Compound & Case & Functional & Remark & Result \\
\hline
the sublimation 2 CdI2(s) → Cd2I4(g) & layered structure, space group P3m1, 10 formula units per primitive cell & rev-vdW-DF2 & this method missed its lab check on differences between like compounds; this functional's sublimation energies depend on the pseudopotentials & static-lattice sublimation energy 201.7 kJ/mol; heat of sublimation at 298 K (approximated as static energy − 2RT) 196.7 kJ/mol \\
solid La(C5HMe4)3 (C5HMe4 has SMILES Cc1c(C)c(C)[cH-]c1C) & molecular crystal, space group R-3, 2 formula units per primitive cell, hypothetical packing copied from the Ce analogue & r2SCAN+rVV10//rev-vdW-DF2 & the same calculation in rev-vdW-DF2 missed its lab check on differences between like compounds & static-lattice sublimation energy 160.1 kJ/mol; molar sublimation enthalpy Δ_subH_m(298 K) 156.1 kJ/mol \\
solid Fe(C14H14O2) (C14H14O2 has SMILES c1cc2[c-](c1)COCc1ccc[c-]1COC2) & molecular crystal, space group P21/c, 8 formula units per primitive cell & r2SCAN-D4//rev-vdW-DF2 & the same calculation in rev-vdW-DF2 missed its lab check on differences between like compounds & static-lattice sublimation energy 100.6 kJ/mol; heat of sublimation at 298 K (approximated as static energy − 2RT) 95.6 kJ/mol; van der Waals (D4) contribution to the static-lattice sublimation energy 62.4 kJ/mol \\
sublimation 1/2 In2(C7H16NO)2(tBu)4(s) → InC15H34NO(g) (C7H16NO has SMILES CC(C)(C)NCCC[O-]) & C2/c molecular crystal, 4 f.u. per primitive unit cell, hypothetical packing using the Ga analogue as template, disorder reduced to one ordered configuration & r2SCAN-D4//rev-vdW-DF2 & the same calculation in rev-vdW-DF2 missed its lab check on differences between like compounds & static-lattice sublimation energy 122.2 kJ/mol; heat of sublimation at 298 K (approximated as static energy − 2RT) 117.2 kJ/mol \\